optB88-vdW predicts that a (001) film of SrZn (about 12 Å thick, with Hg for the outermost Zn) has a vacuum work function of 1.51 eV.
BEEF-vdW predicts that a (001)-oriented EuH2 surface (No. 62) (13.8 Å film) has a magnetic moment of 2.33 μ_B/atom.
MACE-MPA-0 (machine-learned potential) predicts that Ba2CaBiO6 (R-3) has a heat of formation of -2.21 eV/atom.
r²SCAN+rVV10 gives Ta substituting for Mn in τ-MnAl (P4/mmm) (1 in 16) a density of states within about 0.4 eV of the Fermi energy of 0.519 states/eV per atom, a degree of spin polarisation around EF of -33.50 % and a largest atomic spin magnetic moment of 3.051 μB.
HSE06 gives Ca2AuGa (No. 225) (remark: doubtful: it includes the strain energy of another functional's geometry) a heat of formation of -0.53 eV/atom.
SevenNet-l3i5 (machine-learned potential) predicts that V3Rh7 (No. 12) (remark: doubtful: it relaxed to a cell whose proportions differ from the given one's by over 8%) has a heat of formation of -0.38 eV/atom.
r²SCAN gives a (100)-oriented LaAgOSe surface (No. 129) (8.2 Å film) a surface energy per unit area of 0.87 J m-2.
HSE06+D3(BJ) gives cadmium substituting for aluminum (site 2 of 4) in ordered AlTe0.5Se0.5 (No. 156) (1 in 16) a computed widest band gap in the vicinity of the Fermi level of 1.154 eV and a computed energy separation between the highest filled and lowest empty states of 0.000 eV.
PBEsol predicts that HfZr2AuN (No. 123) has a speed of sound (shear waves, polycrystal) of 2.733 km/s and an elastic Debye temperature θD of 353.5 K.
MS0 predicts that a neutral Sr-on-La antisite in SrLaPSe (R3m) (28-atom cell) (remark: doubtful) has a total magnetization of the cell of 0.396 μB and a largest atomic spin magnetic moment of 0.034 μB.
HSE06 predicts that lutetium substituting for lanthanum (8-fold site) in LaTaN2O (No. 26) (1 in 8) (remark: doubtful: it includes the strain energy of another functional's geometry) has a substitutional energy of 0.46 eV.
BEEF-vdW gives a (001)-oriented scheelite GdVO4 surface (8.5 Å film) a largest atomic spin magnetic moment of 6.760 μB.
LDA gives a (001)-oriented YS2 surface (No. 14) (3.9 Å film) a computed lowest direct band-gap energy E_dir of 2.416 eV.
r²SCAN gives scandium substituting for hafnium (site 2 of 2) in ordered Hf0.75Zr0.25O2 (No. 121) (1 in 12) an a-axis lattice constant of 5.067 angstrom, a c-axis length of 10.41 angstrom, an average bond length at the dopant site (4 nearest neighbors) of 2.093 angstrom and a volume change per atom of -0.119 %.
GAM gives a (001)-oriented Ta4TiC5 surface (No. 71) (7.8 Å film) a vacuum work function of 3.93 eV.
PBEsol predicts that FeSi4As2P2 (P1) has a computed bandgap energy of 0.90 eV.
PBEsol+DMFT predicts that the (11-20) surface of MnHgSe2 (R-3m) (8.4 Å film) has a highest long-lived on-site d-electron moment in the paramagnetic (PM) phase of 3.506 μB and a largest unscreened (instantaneous) d-shell local moment of 3.701 μB.
HSE06 predicts that bismuth substituting for germanium (site 3 of 3) in ordered Sn0.4Ge0.6Te (No. 160) (16.7% Bi) has a computed energy separation between the highest filled and lowest empty states of 0.000 eV.
optB88-vdW predicts that NbVSb4 (No. 8) has a density of states within about 0.4 eV of the Fermi energy of 0.358 states/eV per atom.
r²SCAN+D3(BJ) predicts that a neutral N vacancy (next to 1 Mo, 4 Ti and 1 Zr) in Zr2Ti4MoN7 (P-1) (42-atom cell, from the pure elements) (remark: doubtful: the cells may differ in a second way, such as a distortion that only some of them made, so their differences needn't come from the stated change) has an E_form of 2.78 eV.
vdW-DF2 gives gallium substituting for indium (site 2 of 4) in In7P5As2 (No. 119) (1 in 14) (remark: doubtful: it includes the strain energy of another functional's geometry) a substitutional energy of -0.19 eV.
PBEsol gives sulfur substituting for selenium in La2AsSe (No. 123) (1 in 8) a substitutional energy of -0.34 eV.
MACE-MPA-0 (machine-learned potential) predicts that a (001)-oriented Ti4CrN5 surface (No. 139) (10.4 Å film) (remark: not the ground state) has a surface energy per unit area of 1.12 J m-2.
PBEsol gives HfNH (No. 216) a volume per atom of 9.9 Å3/atom.
PBEsol gives Y2Ag2Ga3 (No. 12) a bulk elastic modulus of 88 GPa.
PBEsol predicts that Ca6TiO8 (No. 225) has a polycrystalline shear modulus in the Voigt-Reuss-Hill approximation of 75.97 GPa, a Hill-averaged Young's modulus of 186.4 GPa, an elastic tensor component C11 of 219.8 GPa and an elastic tensor component C12 of 60.62 GPa.
mBEEF gives a (001)-oriented SrHN surface (No. 63) (10.8 Å film) an ionization potential (IP) of 2.94 eV.
r²SCAN+SOC predicts that BaPtGa (No. 129) (remark: doubtful: it includes the strain energy of another functional's geometry) has a heat of formation of -0.78 eV/atom.
BLYP predicts that Sr4RhAu (P4/mmm) has a density of states within about 0.4 eV of the Fermi energy of 0.456 states/eV per atom.
r²SCAN predicts that a neutral Te vacancy (site 2 of 3) in Zn8SSeTe6 (Pmm2) (32-atom cell) has a mean radial shift ⟨Δr⟩ of the defect's first neighbours (negative if inward) of -0.099 angstrom and a largest displacement of a host atom of 0.880 angstrom.
SOGGA predicts that the (101) surface of Y3RuNi2 (P4/mmm) (12.7 Å film) (remark: doubtful: it includes the strain energy of another functional's geometry) has a surface energy per unit area of 1.84 J m-2.
r²SCAN+D3(BJ) gives a neutral tantalum-on-aluminum antisite in Ba2AlTaO6 (No. 225) (40-atom cell) (remark: doubtful: the moment doesn't fit the electron count, so bands are partly filled on this k-mesh) a computed widest band gap in the vicinity of the Fermi level of 3.172 eV and a computed energy separation between the highest filled and lowest empty states of 0.000 eV.